{"formula": "wurtzite gallium(III) nitride", "sg": "P63mc", "case": "Mn(Ga)–Be(i), charge +2, spin 2, about Cs symmetry, nucleus: N with 1 Mn at 1.93 Å and 3 Ga at 1.97 to 1.98 Å, 1.93 Å from the atom with the most spin", "xc": "HSE06", "integrated p spin density inside the atomic PAW sphere [electrons]": -0.086}
{"formula": "anatase TiO2(001) fluorinated with 4.7 terminal F nm⁻², plus 0.8 HF nm⁻² adsorbed", "case": "in-plane supercell area: 1.28 nm2", "xc": "r2SCAN+rVV10", "remark": "a rebuilt layer, which a real surface needn't reach", "pre-modification mean Bader charge of surface Ti that becomes bonded to 1 added F [e]": 2.34, "mean atoms-in-molecules (AIM) Bader charge after the modification for surface Ti having 1 added F in its coordination shell [e]": 2.41, "average initial length of the Ti–O back bonds left unbroken by the modification, for surface Ti atoms that bond to 1 added F [Å]": 1.915, "d_bb(Ti–O), mean over intact back bonds, after modification, surface Ti bonded to 1 added F [Å]": 1.947}
{"formula": "acetylacetone (enol) adsorbed on hydroxylated monoclinic ZrO2(-111), with 2.3 terminal OH, 2.3 bridging OH and 2.3 H2O per nm²", "case": "coverage 0.75 per nm², reacted: split into C5H7O2 (on Zr) and H (on O), 1 O-H bond opened", "xc": "HSE06-D3//r2SCAN+rVV10", "remark": "not checked against measurements; other products may be lower", "reactive adsorption energy from the gas (negative if exothermic) [eV]": -1.59}
{"formula": "amorphous Ga-Zn-O with Ga:Zn = 5:1", "case": "Zn atom (neighbours O at 1.91, 2.00 and 2.12 Å; H at 1.73 Å; nearest metal Ga at 3.24 Å; 1.73 Å from the defect) at an O vacancy holding one H (charge 0; as H on metal; the missing O was bonded to 2 Ga and 1 Zn; nearest metals Ga at 1.6 Å, Ga at 1.9 Å, Zn at 2.3 Å, Ga at 3.0 Å and Ga at 3.3 Å)", "xc": "LAK on r2SCAN geometries", "remark": "a learned potential made the glass; this form is never the stable one in HSE06", "s contribution to the local spin moment in the PAW sphere [electrons]": 0.025, "p component of the local spin magnetization in the PAW sphere [electrons]": 0.029, "d-projected spin population within the atomic PAW sphere [electrons]": 0.013}
{"formula": "gaseous NbF4(OiPr)", "case": "name: tetrafluoro(isopropoxo)niobium", "xc": "ωB97M-V//ωB97X-D3(BJ)", "anion relaxation energy (E_relaxed − E_neutral geometry) [eV]": -0.95}
{"formula": "cadmium telluride (CdTe)", "sg": "F-43m", "case": "Na interstitial at the Cd-core 30° Shockley partial dislocation, Burgers vector 1/6⟨112⟩, line along ⟨110⟩, glide plane (111), core structure: glide set, unreconstructed, one defect per 18.5 Å of line", "xc": "HSE06 on r2SCAN geometries", "remark": "not checked against measurements", "most stable charge state at the dislocation core with the Fermi level at mid-gap [e]": 1, "ground-state charge of the defect in bulk material away from the dislocation, E_F at the middle of the band gap [e]": 1}
{"formula": "complex of Ta(CH3)3Br2 with Al(CH3)2Br formed when Ta(CH3)2Br3 and Al(CH3)3 exchange ligands in the gas phase", "case": "singlet spin state", "xc": "PBE0-D3(BJ)//ωB97X-D3(BJ)", "remark": "not checked against measurements", "enthalpy relative to the separated reactants at 298 K [kJ mol⁻¹]": -69.0}
{"formula": "vapor-phase elimination of atomic H from MgH(NiPr2) to give Mg(NiPr2)", "xc": "r2SCAN-D4//ωB97X-D3(BJ)", "remark": "not checked against measurements", "bond dissociation energy at 0 K [eV]": 2.88}